At the r²SCAN level, Pd$_{3}$AgCu$_{2}$ in P$\bar{3}$m1 shows a volume per atom of 14.2 Å³/atom.
At the HSE06+D3(BJ) level, TaMo$_{2}$S$_{3}$Se$_{3}$ in Cm shows an electronic density of states near the Fermi level (within about 0.2 eV) of 0.237 states/eV per atom.
At the PET-OMat-S (machine-learned potential) level, Be$_{Zn}$ in zinc telluride in P6$_{4}$22 (site fraction 1/12) shows an energy of substitution of 0.50 eV.
At the r²SCAN level, S substituting for P in YCo2SiP in I4mm (1 in 5) shows an electronic density of states near the Fermi level (within about 0.4 eV) of 0.434 states/eV per atom, a DOS spin polarization near E$_{F}$ of 12.81 %, a total magnetic moment per cell of 6.939 Bohr magnetons and a largest local spin magnetic moment μ$_{spin}$ of 0.801 Bohr magnetons.
At the HISS level, the (110) surface of CdSn3Te4 in P4/mmm (12.4 Å film) (remark: doubtful) shows a CBM depth below vacuum of 4.14 eV.
At the GGA-PBEsol level, SrMnZrN$_{3}$ in P2$_{1}$/m shows a volume per atom of 14.4 Å³/atom.
At the GGA-PBEsol level, Ba$_{2}$InGaO$_{5}$ in Cm shows a volume per atom of 15.9 Å³/atom.
At the GGA-PBEsol level, ordered In$_{0.5}$Al$_{0.5}$P$_{0.5}$As$_{0.5}$ in P222$_{1}$ shows a bulk modulus B of 70 GPa.
According to HSE, the (010) surface of In4AlN5 in Cm (5.1 Å film) has an ionization energy of 5.59 eV.
According to r²SCAN, the (100) surface of Hg2ZnS3 in Cmc21 (12.1 Å film) has a γ$_{surf}$ of 0.23 J/m2.
At the HSE level, Zr$_{Mo}$ in molybdenum in Im$\bar{3}$m (site fraction 1/32) shows an electronic density of states near the Fermi level (within about 0.4 eV) of 0.454 states/eV per atom.
At the HSE level, Li$_{Zn}$ in KZnSb in P$\bar{6}$m2 (site fraction 1/8) (remark: doubtful) shows a calculated widest band gap in the vicinity of the Fermi level of 1.144 eV, a total magnetic moment per cell of 0.000 Bohr magnetons and a largest local spin magnetic moment μ$_{spin}$ of 0.000 Bohr magnetons.
At the GGA-PBEsol level, the Au$_{3}$In$_{5}$Sn(010) surface in Imm2 (13.9 Å thick film) shows a workfunction of 4.26 eV.
At the HSE level, Al9Ni4Pt2 in R3 shows a ΔE$_{f}$ of -0.83 eV per atom.
According to r²SCAN, the Nb$_{5}$Mo$_{4}$Ru(101) surface in P4/mmm (12.5 Å thick film) has a workfunction of 3.55 eV.
At the GGA-PBEsol level, the (110) surface of Zr2AsN in P4/mmm (10.1 Å film) shows a γ$_{surf}$ of -0.10 J/m2.
According to GGA-PBEsol, Co2IrPtAl12 in Pm has an electronic density of states near the Fermi level (within about 0.4 eV) of 0.600 states/eV per atom, a DOS spin polarization near E$_{F}$ of -21.80 %, a largest local spin magnetic moment μ$_{spin}$ of 1.044 Bohr magnetons and a ΔH$_{mix}$ relative to CoPtAl$_{6}$ (R3m) and CoIrAl$_{6}$ (R3m) of 5.934 meV atom⁻¹.
At the MACE-MPA-0 (machine-learned potential) level, ZnWN$_{2}$ in P6$_{3}$mc shows an elastic constant C$_{44}$ of 38.78 GPa and a Poisson's ratio (Voigt–Reuss–Hill average) of 0.348.
At the AM05 level, BaLaZnNbO$_{6}$ in P1 shows a calculated widest band gap in the vicinity of the Fermi level of 3.323 eV and a calculated energy gap between occupied and unoccupied states of 3.323 eV.
According to TM, Mg2STe in I-42d (remark: doubtful: it includes the strain energy of another functional's geometry) has a ΔE$_{f}$ of -1.13 eV per atom.
According to r²SCAN, Cd5HgSbSe5 in R3 (far pair) has a pair interaction energy E$_{int}$ (negative values indicate attraction) of -0.035 eV.
According to r²SCAN+D3(BJ), 4H hexagonal metallic silver has an electronic density of states near the Fermi level (within about 0.2 eV) of 0.262 states/eV per atom and a mean Fermi velocity ⟨v$_{F}$⟩ of 14.29 10⁵ m/s.
At the r²SCAN level, the Sr$_{2}$Ag$_{2}$Ga(100) surface in C2/c (20.0 Å thick film) shows an electronic density of states near the Fermi level (within about 0.2 eV) of 0.558 states/eV per atom.
According to GGA-PBEsol, V$_{W}$ (q = 0) (next to 3 C and 3 N) in TiWCN in P3 (36-atom cell, μ$_{i}$ = μ$_{i}$(pure element)) has a defect formation energy of 6.58 eV.